MgZn4SSe4 [I-4m2], +2% uniaxial strain along [001], other dimensions held by DFT-HSE06 (remark: without LO-TO splitting) → highest zone-center phonon frequency 340 cm⁻¹
magnesium boron nitride [P4/mmm], +2.4% uniaxial strain along [110] by PET-OMat-S (machine-learned potential) → mean lattice thermal conductivity at 300 K 10.67 W/(m K), lattice thermal conductivity across the c axis at 300 K 12.00 W/(m K), lattice thermal conductivity along the c axis at 300 K 8.001 W/(m K), mean lattice thermal conductivity at 300 K with a single isotope of each element 10.91 W/(m K)
Ba2MgF6 [I4/mmm] by WC → formation energy -3.9 eV per atom
Ti3InN [Pm-3m] by MACE-MPA-0 (machine-learned potential) → lowest optical phonon at the zone centre (negative if imaginary) 131.9 cm⁻¹